First-principles data

## Li3Pd2Sn in Fddd
DFT-r2SCAN results
optical absorption per unit volume of a small spherical particle in water between 400 and 700 nm: 28 μm²/μm³
optical absorption per unit volume of a small spherical particle in water between 700 and 1350 nm: 6.9 μm²/μm³

## tetragonal ScPd6Cu in P4/mmm
DFT-r2SCAN results
optical absorption per unit volume of a small spherical particle in water between 400 and 700 nm: 13 μm²/μm³
optical absorption per unit volume of a small spherical particle in water between 700 and 1350 nm: 6.0 μm²/μm³

## tetragonal NbRuPd2 in P4/mmm
DFT-r2SCAN results
optical absorption per unit volume of a small spherical particle in water between 400 and 700 nm: 8.1 μm²/μm³
optical absorption per unit volume of a small spherical particle in water between 700 and 1350 nm: 2.4 μm²/μm³

## orthorhombic Ba2GaGe3 in Fmmm
DFT-r2SCAN results
optical absorption per unit volume of a small spherical particle in water between 400 and 700 nm: 15 μm²/μm³
optical absorption per unit volume of a small spherical particle in water between 700 and 1350 nm: 11 μm²/μm³

## orthorhombic LaYNi2Si4 in Amm2
DFT-r2SCAN results
optical absorption per unit volume of a small spherical particle in water between 400 and 700 nm: 16 μm²/μm³
optical absorption per unit volume of a small spherical particle in water between 700 and 1350 nm: 7.0 μm²/μm³

## hexagonal Yb2Co12P7 in P-6
DFT-r2SCAN results
optical absorption per unit volume of a small spherical particle in water between 400 and 700 nm: 15 μm²/μm³
optical absorption per unit volume of a small spherical particle in water between 700 and 1350 nm: 4.5 μm²/μm³

## monoclinic Sc6SiAs2Te3 in C2/m
DFT-r2SCAN results
optical absorption per unit volume of a small spherical particle in water between 400 and 700 nm: 13 μm²/μm³
optical absorption per unit volume of a small spherical particle in water between 700 and 1350 nm: 6.1 μm²/μm³

## Ti4CuAg in P4/mmm
DFT-r2SCAN results
optical absorption per unit volume of a small spherical particle in water between 400 and 700 nm: 14 μm²/μm³
optical absorption per unit volume of a small spherical particle in water between 700 and 1350 nm: 3.8 μm²/μm³

## cubic VMnRu2 in Fm-3m
DFT-r2SCAN results
optical absorption per unit volume of a small spherical particle in water between 400 and 700 nm: 7.2 μm²/μm³
optical absorption per unit volume of a small spherical particle in water between 700 and 1350 nm: 3.2 μm²/μm³

## Nb6AlSb in Pm-3
DFT-r2SCAN results
optical absorption per unit volume of a small spherical particle in water between 400 and 700 nm: 11 μm²/μm³
optical absorption per unit volume of a small spherical particle in water between 700 and 1350 nm: 4.0 μm²/μm³

## Ba2MgPt4Sn3 in P-4m2
DFT-r2SCAN results
optical absorption per unit volume of a small spherical particle in water between 400 and 700 nm: 27 μm²/μm³
optical absorption per unit volume of a small spherical particle in water between 700 and 1350 nm: 7.2 μm²/μm³

## hexagonal HfTe2 in P6_3mc
r²SCAN+rVV10 results
optical absorption per unit volume of a small spherical particle in water between 400 and 700 nm: 19 μm²/μm³
optical absorption per unit volume of a small spherical particle in water between 700 and 1350 nm: 2.3 μm²/μm³